Simulation summary

CdIn2PbO6 (space group R3) / HSE06 hybrid DFT / min. optical phonon freq. at Γ (imag. as negative) 99.05 cm-1